BaBSe₃ (space group C2/m, No. 12) | r2SCAN+rVV10 | daylight through a 10 nm film 84 %
Y₂NiAuGa₄ (space group Amm2, No. 38) | r²SCAN | quadrupole coupling size (Au) 152 MHz | highest NQR line (Au) 76.0 MHz
BaIrIn (space group C2/m, No. 12) | r²SCAN | quadrupole coupling size (Ir) 328 MHz | highest NQR line (Ir) 167 MHz
cubic SiGe(110) on cubic SrN₂O₆(110) | r2SCAN+rVV10 | interface dipole 0.70 eV
Sr₃Fe₂TeO₉ (space group P-3c1, No. 165) | r2SCAN + SOC | magnetic anisotropy constant 0.028 MJ/m³ | magnetic anisotropy energy 0.016 meV per magnetic atom
TiN(001) on Zr-ended SrZrO3(010) (orthorhombic perovskite structure) | r2SCAN+rVV10 (remark: this method failed a lab check: a work of adhesion's change between two substrates) | contact angle 59 degrees
Ta₂O₅ (space group Cm, No. 8), niobium dopant on a tantalum site, under growth conditions most conducive to the defect, on the 2a site at (0.48, 0, 0.45) | r2SCAN with HSE06 band edges (remark: further charges may be stable) | formation energy with Fermi level at valence band top (charge 0) 1.89 eV | formation energy with Fermi level at valence band top (charge -1) 6.11 eV | formation energy with Fermi level at valence band top (charge -2) 11.22 eV
Cu3GeO4 (space group Pmn21) | HSE | theoretical band gap 0.55 eV
a-Se₇₀.₆Sb₁₆Te₁₃.₄ | r2SCAN+D3 (remark: a learned potential made the glass; the network and its density may be an artifact of the potential) | formation energy -0.014 eV/atom
P2O5 (space group Fdd2), at 600 K | r²SCAN | frequency below which heat is carried in 100 nm grains (90%) 537 cm-1
Pd2Sb (space group Cmc21), holes | HSE06 + SOC | Seebeck coefficient at 600 K (doping 1e+18 per cm³) -1 μV/K | Seebeck coefficient at 600 K (doping 1e+19 per cm³) -1 μV/K | Seebeck coefficient at 600 K (doping 1e+20 per cm³) -1 μV/K | Seebeck coefficient at 600 K (doping 1e+21 per cm³) 4 μV/K
Fe₄CoAl (space group P4/mmm, No. 123) | r2SCAN + SOC | orbital moments (spins along c, Al) -0.002 μB | orbital moments (spins along a, Al) -0.002 μB
CaMgSnO₄ (space group Imma, No. 74) | r²SCAN | hole polaron mass 8.7 m_e
sapphire (Al₂O₃), chlorine-hafnium pair (Cl(O)–Hf(Al)) | r²SCAN | binding energy (positive if they attract) (Cl_O(+1) + Hf_Al(+1) → Cl_O–Hf_Al(+2)) -0.44 eV | binding energy (positive if they attract) (Cl_O(+1) + Hf_Al(0) → Cl_O–Hf_Al(+1)) 0.26 eV
PtCu₅Al₆ (space group Immm, No. 71) | r²SCAN | field gradient Vzz (Pt) 3.75 ×10²¹ V/m² | field gradient's asymmetry (Pt) 0.83
CrAsF (space group C2/m, No. 12) | r2SCAN+rVV10 | energy above hull 268 meV/atom | cohesive energy 3.88 eV/atom | states at Fermi level 0.32 per eV per atom | unenhanced Sommerfeld coefficient 2.25 mJ/(mol K²) | density 5.26 g/cm³